DFT results

Formula & Space group & Method & Result \\
\hline
(H5O2)2(SO4) & P-421c & r2SCAN+rVV10 & electron mass m* in the basal (ab) plane 0.53 m₀; m_e*[001] 0.57 m₀ \\
orthorhombic Sr(OH)2·H2O & Pmc2_1 & r2SCAN+rVV10 & V/N 9.2 A^3/atom \\
cubic LaScZnAl & F-43m & r²SCAN & reflectivity (450 nm) 56 %; reflectivity (550 nm) 53 %; reflectivity (633 nm) 57 %; reflectivity (650 nm) 58 % \\
monoclinic Na2CuF4 & P2_1/c & r²SCAN & electron DOS effective mass 31 m₀; effective density of states at the conduction band edge at room temperature 4.3e+21 per cm³; spacing of the two lowest conduction bands in the spin channel of the CBM 0.00 eV; hole density-of-states effective mass 32 m₀; N_v at room temperature 4.6e+21 per cm³; splitting between the top valence band and the next same-spin band 0.00 eV \\
hexagonal Y3Ir9Sn3Si2 & P-62m & r²SCAN & Y 4d partial density of states at the Fermi level per eV per Y atom 0.22; Ir 5d partial density of states at the Fermi level per eV per Ir atom 0.27; Sn 5s partial density of states at the Fermi level per eV per Sn atom 0.042; Sn 5p partial density of states at the Fermi level per eV per Sn atom 0.13; Si 3p partial density of states at the Fermi level per eV per Si atom 0.11 \\
hexagonal Ti6Ga2Al & P-62m & r²SCAN & product of resistivity and electron mean free path along the least favourable axis 42.7 ×10⁻¹⁶ Ω m² \\
Zr2Mo & Fd-3m & r²SCAN & bare Drude plasma energy 2.20 eV; first (lowest) plasmon energy 18.94 eV; Q_LSP (−ε′/ε″) at 633 nm 0.27; solar absorptance at zero transmittance 34 %; visible transmittance T_vis at a film thickness of 10 nm 15 %; absorptive part ε_2 of the interband dielectric function averaged from 800 to 2500 nm 60 \\
hexagonal K3Co2H9 & P6_3/mmc & r²SCAN & principal EFG component V_zz at the Co site 0.137 ×10²¹ V/m²; cobalt electric field gradient (EFG) asymmetry parameter 0.00; modulus of the cobalt nuclear quadrupole coupling e²Qq/h 1.40 MHz; highest-frequency Co NQR line 0.299 MHz \\
rhombohedral RbBrCl2 & R-3m & r2SCAN+rVV10 shifted to the HSE06 gap & real part of the refractive index at 589 nm with the electric field perpendicular to c 1.64; index of refraction for c-polarized light (589 nm) 2.59 \\
triclinic C9H12LiNO3 & P-1 & r²SCAN & r²SCAN energy gap without spin-orbit interaction 3.94 eV \\
rhombohedral In3Ga3Sn & R-3 & r²SCAN & bare Drude plasma energy 6.30 eV; minimum Drude plasma frequency over polarization directions 5.49 eV; first (lowest) plasmon energy 12.27 eV; Q_LSP (−ε′/ε″) at 633 nm 1.7; solar absorptance at zero transmittance 14 %; visible transmittance T_vis at a film thickness of 10 nm 11 % \\
rhombohedral BePtF6 & R-3 & HSE06 & calculated energy gap 4.47 eV \\
CaRu2GeC & Cmcm & r²SCAN & reflectivity (450 nm) 43 %; reflectivity (550 nm) 42 %; reflectivity (633 nm) 46 %; reflectivity (650 nm) 47 % \\
tetragonal ZrCu2Al2 & P4/nmm & r²SCAN & avg. Bader vol. (Zr) 15.8 Å3; avg. Bader vol. (Cu) 21.9 Å3; avg. Bader vol. (Al) 9.0 Å3 \\
monoclinic Y6AuTe3S2 & C2/m & r2SCAN+rVV10 & reflectivity (450 nm) 25 %; reflectivity (550 nm) 31 %; reflectivity (633 nm) 38 %; reflectivity (650 nm) 40 % \\
monoclinic Nb4W3Mo4 & C2/m & r²SCAN & density of states at the Fermi energy including spin-orbit interaction 0.45 per eV per atom \\
InSb3S6 & P21/m & r2SCAN+rVV10 & average Bader charge of In 1.35 e; average Bader charge of Sb 1.27 e; average Bader charge of S -0.86 e \\
K4PtO4 & I4/m & r²SCAN & ΔE_f -1.27 eV atom⁻¹ \\
orthorhombic La2CuAu & Pmc2_1 & r²SCAN & DOS at the Fermi level 0.53 per eV per atom \\
Sr2LaAl9 & R-3m & r²SCAN & unscreened plasma frequency 3.67 eV; r.m.s. Fermi speed 5.01 ×10⁵ m/s; product of resistivity and mean free path 20.3 ×10⁻¹⁶ Ω m²; ω_p,min 3.27 eV; max. plasma freq. 3.85 eV; ρλ product along the best axis 18.9 ×10⁻¹⁶ Ω m² \\
tetragonal Ni2RhZnN & P4/mmm & r²SCAN & bare Drude plasma energy 4.37 eV; minimum Drude plasma frequency over polarization directions 4.16 eV; first (lowest) plasmon energy 7.98 eV; Q_LSP (−ε′/ε″) at 633 nm 0.06; solar absorptance at zero transmittance 47 %; visible transmittance T_vis at a film thickness of 10 nm 37 % \\
monoclinic YMg11In & C2/m & r²SCAN & product of resistivity and electron mean free path along the least favourable axis 24.8 ×10⁻¹⁶ Ω m² \\
K3(CO3)2 & Pnnm & r²SCAN & spontaneous magnetization 0.063 T; degree of spin polarisation at the Fermi energy -100 % \\
triclinic C15H12N2OS & P-1 & r2SCAN+rVV10 & electron DOS effective mass 7.4 m₀; effective density of states at the conduction band edge at room temperature 5e+20 per cm³; energy difference between the first and second conduction bands 0.30 eV; hole effective mass 5.5 m₀; hole density-of-states effective mass 4.4 m₀; N_v at room temperature 2.3e+20 per cm³ \\